DFT results

5-atom zinc cluster supported on hydroxylated α-Al2O3(0001) bearing 15.3 bridging OH per square nanometre, lowest flat-lying form by r2SCAN+rVV10 (remark: the flat form isn't level) -> shortest Zn-Zn distance within the cluster 2.59 Å, shortest distance to a surface O atom 2.21 Å, net Bader charge on the cluster 0.09 e, net Hirshfeld spin moment on the cluster 0.0 μB, adhesion energy against the free cluster frozen in this shape (positive if bound) 1.31 eV
Zn cluster with 5 atoms on Mo(110), lowest heaped or upright form by r2SCAN+rVV10 -> shortest Zn-Zn distance within the cluster 2.46 Å, shortest distance to a surface Mo atom 2.56 Å, net Bader charge on the cluster -0.50 e, net Hirshfeld spin moment on the cluster 0.0 μB, adhesion energy against the free cluster frozen in this shape (positive if bound) 8.61 eV
2-atom Zn cluster on TiN(111) terminated by a complete O layer at the positions of the next N layer, lowest flat-lying form by r2SCAN+rVV10 (remark: an idealized termination) -> shortest Zn-Zn distance within the cluster 2.36 Å, shortest distance to a surface O atom 1.99 Å, net Bader charge on the cluster 1.42 e, net Hirshfeld spin moment on the cluster 0.0 μB, adhesion energy against the free cluster frozen in this shape (positive if bound) 1.65 eV
a 3-atom Zn cluster on monolayer h-BN, lowest heaped or upright form by r2SCAN+rVV10 -> shortest Zn-Zn distance within the cluster 2.72 Å, shortest distance to a surface N atom 3.44 Å, net Bader charge on the cluster 0.04 e, net Hirshfeld spin moment on the cluster 0.0 μB, adhesion energy against the free cluster frozen in this shape (positive if bound) 0.29 eV